Computed values

| compound | space group | system | theory | remark | result |
|---|---|---|---|---|---|
| YBi3O6 | P2/c | - | r²SCAN+U | - | energy of formation -2.0 eV per atom |
| CoSbSe | Pmn21 | - | r²SCAN+rVV10 | - | shear modulus 80 GPa; Young's modulus 194 GPa |
| MgReCN | P63mc | - | r²SCAN+rVV10 | - | energy of formation -0.4 eV per atom |
| Co16Al15B | Fm-3m | - | r²SCAN | - | volume 11 Å³ per atom |
| Zr6Ni7Al16 | Fm-3m | - | a learned potential, on a structure that the potential relaxed and DFT didn't | - | volume by a learned potential, on a structure that it relaxed and DFT didn't 15.34 Å³ per atom; formation energy by a learned potential, on a structure that it relaxed and DFT didn't -0.574 eV per atom; energy above rivals by a learned potential, on a structure that it relaxed and DFT didn't 83 meV per atom |
| BaHfAs2 | R-3m | - | HSE06 | - | calculated band gap 0.0 eV |
| BaLa2PdPt2 | Cmcm | - | r²SCAN+rVV10, for its lowest face | - | surface energy 0.37 J/m²; work function 1.94 eV |
| Na2Sr2(O2)3 | I213 | - | HSE06 | - | calculated least direct gap 5.20 eV |
| Pa2UTa3C6 | P63/mcm | neutral C monovacancy (V_C) | r²SCAN | - | change of the net moment by a vacancy 1.21 μB |
| BaPd7ClF15 | R3 | - | r²SCAN0 | the magnetic order is undecided | largest atomic moment 1.54 μB; magnetisation 0.07 T; lead of parallel spins over the best other order -35 meV per magnetic atom |
| Y2NiOs3Si4 | P-4m2 | - | r²SCAN | - | volume 16 Å³ per atom |
| (0001)-oriented Ni3Cu2Al4Ge2 surface | P-3m1 | slab: large | r²SCAN | - | adsorption energy of Cl by r2SCAN 0.02 eV |